First-principles data

When MoCl5 adsorbed on a full inhibitor layer of butanethiol (bound by BuSH + F* → C4H9S* + HF; 4.2 per nm²) on amorphous HfO2 bearing 6.7 fluorine atoms per square nanometer (in-plane cell area 1.19 nm²) is calculated with r2SCAN+rVV10 (remark: one patch of a glass that a learned potential made; the slab has a lower form), the nearest-neighbour distance from the molecule's Cl to inhibitor H is 2.75 Å, the height of the precursor Mo atom above the topmost heavy atom of the undisturbed layer is 0.1 Å and the Bader net charge of the adsorbate is -0.22 e.

When MoCl5 adsorbed on a full inhibitor layer of 1-octanethiol (bound by OctSH → C8H17S* + ½ H2; 5.6 per nm²), less one molecule per cell, on bare TiN(100) (1.78 nm² cell) is calculated with r2SCAN+rVV10 (remark: the adsorbed precursor is ionized, so this holds only at about one per cell; the reference layer relaxed to a lower form), the nearest-neighbour distance from the molecule's Cl to inhibitor H is 2.75 Å, the height of the precursor Mo atom above the topmost heavy atom of the undisturbed layer is 1.3 Å and the Bader net charge of the adsorbate is -0.41 e.

When Si2Cl6 adsorbed on a full inhibitor layer of aniline (bound by aniline → C6H6N* + ½ H2; 5.4 per nm²) on bare copper(111) (in-plane cell area 1.48 nm²) is calculated with r2SCAN+rVV10, the nearest-neighbour distance from the molecule's Cl to inhibitor H is 2.80 Å, the height of the precursor Si atom above the topmost heavy atom of the undisturbed layer is 4.0 Å and the Bader net charge of the adsorbate is 0.00 e.

We ran r2SCAN+rVV10 on HfCl4 adsorbed on a full inhibitor layer of aniline (bound by aniline → C6H6N* + ½ H2; 3.9 per nm²), less one molecule per cell, on Mo(110), with half a layer of O in threefold hollows (2×1) (1.82 nm² cell) (remark: it binds more strongly between the inhibitors) and found that its nearest-neighbour distance from the molecule's Cl to inhibitor H is 2.34 Å, its height of the precursor Hf atom above the topmost heavy atom of the undisturbed layer is 0.6 Å and its Bader net charge of the adsorbate is -0.04 e.

We ran r2SCAN+rVV10 on WOCl4 adsorbed on a full inhibitor layer of aniline (bound by aniline → C6H6N* + ½ H2; 2.7 per nm²) on bare tungsten(110) (in-plane cell area 1.48 nm²) (remark: the adsorbed precursor is ionized, so this holds only at about one per cell) and found that its nearest-neighbour distance from the molecule's Cl to inhibitor H is 2.44 Å, its height of the precursor W atom above the topmost heavy atom of the undisturbed layer is 0.8 Å and its Bader net charge of the adsorbate is -0.86 e.

We ran r2SCAN+rVV10 on MoCl5 adsorbed on a full inhibitor layer of aniline (bound by aniline → C6H6N* + ½ H2; 4.0 per nm²) on Ru(0001) with a (2×2) overlayer of 0.25 ML O in hcp hollow sites (in-plane cell area 1.76 nm²) (remark: the adsorbed precursor is ionized, so this holds only at about one per cell) and found that its nearest-neighbour distance from the molecule's Cl to inhibitor H is 2.61 Å, its height of the precursor Mo atom above the topmost heavy atom of the undisturbed layer is 1.2 Å and its Bader net charge of the adsorbate is -0.84 e.

When WOCl4 adsorbed on a full inhibitor layer of aniline (bound by aniline + OH* → C6H6N* + H2O; 4.5 per nm²) on amorphous Al2O3 with 7.2 OH per 100 Å² of surface (in-plane cell area 1.11 nm²) is calculated with r2SCAN+rVV10 (remark: one patch of a glass that a learned potential made; the slab has a lower form), the nearest-neighbour distance from the molecule's Cl to inhibitor H is 2.84 Å, the height of the precursor W atom above the topmost heavy atom of the undisturbed layer is 2.1 Å and the Bader net charge of the adsorbate is -0.28 e.